formula & system & functional & remark & shortest bond from adsorbate O to surface Ir [Å] & O-H bond length within the adsorbate [Å] \\
\hline
OH adsorbed on Ir(111) precovered with 3.1 acac per nm² & 1.61 nm² cell, acac: acetylacetonate & rev-vdW-DF2 & the layer rearranges into a lower form than its reference; an adsorbed state may be short-lived; the layer has a lower arrangement that the search missed; the search may have missed a lower arrangement of the layer & 1.98 & 0.99 \\